Simulation summary

compound, symmetry, system, theory, result
tetragonal BaO2, "I4/mmm, #139", "(001) surface, slab thickness = 13.7 Å", GGA-PBE, electron affinity 2.17 eV
Ba2ZrTiO6, "P4mm, #99", "neutral barium antisite on the zirconium site, 40-atom host supercell, chemical potentials taken from the elemental phases", MACE-MPA-0 (machine-learned potential), formation energy 8.81 eV
cotunnite (PbCl2), "Pnma, #62", "(010) surface, slab thickness = 4.5 Å", GGA-PBEsol, mean distance to the nearest neighbour 2.774 Å; distance between the film's outermost nuclei 2.959 Å; shortest distance between two atoms 2.760 Å
Ge3Si4, "Cm, #8", "neutral silicon antisite on the germanium site (site 3 of 6), 42-site supercell", HSE06@PBE, calculated widest gap near the Fermi level 0.956 eV; calculated gap between filled and empty levels 0.956 eV
CsCl-type RbBr, Pm-3m, "(110) surface, 14.4 Å film", PBE+D3, ionization energy 5.27 eV
Al3InSb3N, "R3m, #160", -, LDA, density of states within about 0.4 eV of the Fermi level 0.304 states/eV per atom; energy of mixing from In4Sb3N and Al4Sb3N in the P-43m structure -13.19 meV/atom
Mg3CdZn2O6, "Cm, #8", "neutral magnesium antisite on the zinc site (site 2 of 2), 36-atom host supercell, chemical potentials taken from the elemental phases", GGA-PBE, formation energy -2.43 eV
ordered NiGe0.5Si0.5, -, "slab model of the (100) surface, t ≈ 9 Å, outermost Ge atoms replaced with Ti", GGA-PBEsol, mean distance to the nearest neighbour 2.336 Å; height between the outermost atoms 7.846 Å; distance from a replaced site to the nearest atom of the rest of the film 2.475 Å